DFT (r2SCAN) predicts that Nb$_4$AlC$_3$ in P6$_3$/mmc has a density of states within about 0.4 eV of the Fermi level of 0.307 states/eV per atom. PBE+D3(BJ) predicts that Mo$_3$VS$_8$ in Pmm2 ((010)-plane biaxial strain: +0.5%) has a density of states within about 0.4 eV of the Fermi level of 0.242 states/eV per atom, an energy relative to the unstrained cell of 0.756 meV/atom and a mean in-plane stress, positive in tension of 1.363 GPa. DFT (PBEsol) gives ordered Hf$_{0.5}$Ti$_{0.5}$WO$_4$ in P2/m ((001) biaxial strain, ε$_∥$ = +2.4%, ε$_⊥$ = 0) a density of states within about 0.4 eV of the Fermi level of 0.577 states/eV per atom, an energy relative to the unstrained cell of 19.82 meV/atom and a mean in-plane stress, positive in tension of 11.35 GPa. DFT (r2SCAN) gives NbWCr$_2$N$_2$ in P4/nmm ((100)-plane biaxial strain: -0.75%) a density of states within about 0.4 eV of the Fermi level of 0.379 states/eV per atom, an energy relative to the unstrained cell of 2.128 meV/atom and a mean in-plane stress, positive in tension of -4.228 GPa. DFT (LDA) gives TiSn$_3$Se$_8$ in C2/m ((100) biaxial strain, ε$_∥$ = +2%, ε$_⊥$ = 0) a density of states within about 0.4 eV of the Fermi level of 0.271 states/eV per atom. DFT (PBEsol) predicts that monoclinic BaBiO$_3$ in C2/m has a density of states within about 0.4 eV of the Fermi level of 0.066 states/eV per atom. LDA (VWN) gives Ir$_{11}$Ni in P$\bar{6}$m2 (under 6 GPa) a density of states within about 0.4 eV of the Fermi level of 1.258 states/eV per atom. DFT (LDA) gives Sn in Pm$\bar{3}$m a density of states within about 0.4 eV of the Fermi level of 0.556 states/eV per atom. DFT (LDA) gives NbSeTe in P3m1 (remark: doubtful) a density of states within about 0.4 eV of the Fermi level of 0.801 states/eV per atom. DFT (r2SCAN) gives NbWTi2O8 in Immm ([100] axis strained uniaxially by +4.5%) a density of states within about 0.4 eV of the Fermi level of 0.612 states/eV per atom, an energy relative to the unstrained cell of 17.48 meV/atom and a uniaxial stress, positive in tension of 11.25 GPa. DFT (PBE) gives CuAl5 in P-3m1 (on the lattice of TiAl5) a density of states within about 0.4 eV of the Fermi level of 0.385 states/eV per atom. DFT (PBEsol) gives Si$_3$NbSe$_8$ in Pm$\bar{3}$m (under 4.5 GPa) a density of states within about 0.4 eV of the Fermi level of 0.549 states/eV per atom. optB88-vdW gives Re$_2$WTiTe$_8$ in Pm a density of states within about 0.4 eV of the Fermi level of 0.520 states/eV per atom. PBE+D3(BJ) gives fcc Li a density of states within about 0.4 eV of the Fermi level of 0.477 states/eV per atom. DFT (PBEsol) predicts that AgCu$_2$Sn in P3m1 has a density of states within about 0.4 eV of the Fermi level of 0.259 states/eV per atom. DFT (PBEsol) gives NbW$_2$MoSe$_8$ in Pmm2 ((010)-plane biaxial strain: +1.5%) (remark: doubtful: the average over energy may be far from the value at the Fermi level itself, and can even change the other way) a density of states within about 0.4 eV of the Fermi level of 0.253 states/eV per atom. DFT (PBE) predicts that Ti$_2$GaS$_4$ in Fd$\bar{3}$m (under 9 GPa) has a density of states within about 0.4 eV of the Fermi level of 0.622 states/eV per atom. DFT (PBEsol) gives Ni$_7$Ge$_2$Si$_2$ in P3m1 a density of states within about 0.4 eV of the Fermi level of 0.512 states/eV per atom. DFT (PBE) predicts that SrZrNi$_{10}$ in P6/mmm has a density of states within about 0.4 eV of the Fermi level of 1.167 states/eV per atom, a spin polarisation near the Fermi level of -31.11 % and a largest spin moment on one atom of 0.356 μB. SCAN predicts that ZrWB$_4$ in P$\bar{6}$m2 (constrained to the NbWB$_4$ lattice) has a density of states within about 0.4 eV of the Fermi level of 0.169 states/eV per atom. DFT (PBEsol) gives Fe$_9$CoPt$_2$ in P2/m (+1.2% [001]/[010] shear strain) a density of states within about 0.4 eV of the Fermi level of 0.824 states/eV per atom, a spin polarisation near the Fermi level of -39.26 %, a largest spin moment on one atom of 2.745 μB, an energy relative to the unstrained cell of 0.612 meV/atom and a shear stress of 1.343 GPa. DFT (PBEsol) gives Chevrel-phase LiMo6Se8 in R-3 (-3% biaxial strain in the (0001) plane) a density of states within about 0.4 eV of the Fermi level of 0.512 states/eV per atom, an energy relative to the unstrained cell of 11.03 meV/atom and a mean in-plane stress, positive in tension of -3.065 GPa. revTPSS predicts that Ta5NbN6 in Cm (+0.5% biaxial strain in the (010) plane) has a density of states within about 0.4 eV of the Fermi level of 0.114 states/eV per atom. vdW-DF gives ordered Sn$_{0.5}$Ge$_{0.25}$Si$_{0.25}$N in Pc (constrained to the Zn$_2$GeSiN$_4$ lattice) a density of states within about 0.4 eV of the Fermi level of 0.063 states/eV per atom.